DFT results

| crystal | symmetry | system | method | remark | result | measured |
|---|---|---|---|---|---|---|
| Li2MgPb | P63/mmc | - | PW91 | - | E_f -0.2 eV per atom | - |
| hexagonal close-packed La | - | -1.2% uniaxial strain along [11-20] | LDA | - | theoretical band gap 0.0 eV | unstrained La (fcc, Fm-3m): band gap = 0 eV (a metal, no gap) |
| InGa3NAs3 | Pmm2 | - | PET-OMAD-S+D3(BJ) (machine-learned potential) | - | bulk elastic modulus 81 GPa | - |
| NdIr3B2 | P6/mmm | -2.4% uniaxial strain along [11-20] | MACE-MPA-0 (machine-learned potential) | - | E_strained − E_unstrained 8.596 meV/atom; σ (uniaxial, tension positive) -8.432 GPa | - |
| TaW3Se4Te4 | P3m1 | - | rVV10 | - | E_f -0.2 eV per atom | - |
| ordered NaReAs0.5P0.5 | P4mm | +3% biaxial strain in the (001) plane | r2SCAN | - | DOS near E_F (about ±0.2 eV) 0.528 states/eV per atom | - |
| ordered WS1.25Se0.75 | Cm | - | PBE+D3(BJ) | - | hole effective mass m_h* harmonically averaged over directions 0.703 m₀ | - |
| ordered In0.25Al0.75N | Pm | +4.5% biaxial strain in the (001) plane | PBE | - | mean atomic volume 13 Å^3/atom | - |
| Pt5NiGe2Si2 | Cm | -3% biaxial strain in the (001) plane, other dimensions held | PBEsol | - | total DOS at the Fermi energy 0.336 states/eV per atom | - |
| double perovskite LiLa2TaO6 | - | +2% biaxial strain in the (001) plane | PBEsol | doubtful | hole effective mass m_h* harmonically averaged over directions 1.998 m₀ | - |
| ZrSiC2 | Cm | - | PBE | - | a 27.21 Å; b-axis lattice constant 3.249 Å; cell length c 5.562 Å; density ρ 4.840 g/cm3; average nearest-neighbor distance 1.993 Å; ∠(a, c) of the conventional cell 90.17 deg | - |
| Y2GeO5 | C2/c | +1.6% biaxial strain in the (001) plane, other dimensions held | PET-OMAD-S (machine-learned potential) | - | E_strained − E_unstrained 5.144 meV/atom; mean in-plane stress (negative in compression) 3.686 GPa | - |
| NbMoS3Se | P3m1 | - | PBE+D3(BJ) | - | density ρ 5.434 g/cm3; average nearest-neighbor distance 2.453 Å; a 3.251 Å; cell length c 12.15 Å; ⟨d⟩ from the Nb site to its 6 NNs 2.507 Å | - |
| ScI3O9 | P63 | - | PBEsol | doubtful | cell length c 5.101 Å | - |
| SnSi3 | P-4m2 | - | GW (G0W0 from PBE) | - | theoretical smallest valence-to-conduction band gap at the same k-point 0.928 eV | - |
| Ga2SeS | P-6m2 | at 3 GPa | PBE+D3(BJ) | - | a 3.620 Å; cell length c 15.06 Å; density ρ 4.868 g/cm3; average nearest-neighbor distance 2.379 Å; shortest Se–X distance (X in the first shell) 2.425 Å; d_max from Se to its first coordination shell 2.425 Å | - |
| TiSi2C3 | P3m1 | - | PET-OMat-S (machine-learned potential) | - | bulk elastic modulus 184 GPa | - |
| PtNi3Ge2Si2 | Pm | +1.5% biaxial strain in the (100) plane | PBE | - | mean atomic volume 14 Å^3/atom | - |
| SbSe3 | P4/mmm | - | PBEsol | without LO-TO splitting | highest-frequency Γ mode without LO–TO splitting 119 cm⁻¹ | - |
| Hf2Ti3CN4 | C2/m | - | LDA | - | shortest N–X distance (X in the first shell) 2.110 Å; d_max from N to its first coordination shell 2.212 Å | - |
| Al7P4As3 | R3m | R3m order with 14% unlike pairs | GFN1-xTB (tight binding) | doubtful: it includes the strain energy of another functional's geometry | E_rel (reference: R3m ordering, 43% unlike pairs) 10.94 meV/atom | - |
| Cd5S2Se2Te | I-4m2 | - | PET-OMat-S (machine-learned potential) | - | E_f -0.6 eV per atom | - |
| CdMnSe2 | Pm | +2% biaxial strain in the (100) plane | LDA | - | magnetization M 0.0 μ_B/atom | - |
| Hf3NbTi2C6 | C2/m | +1% biaxial strain in the (001) plane, other dimensions held | PBE | - | DOS near E_F (about ±0.4 eV) 0.207 states/eV per atom; E_strained − E_unstrained 4.273 meV/atom; mean in-plane stress (negative in compression) 5.936 GPa | - |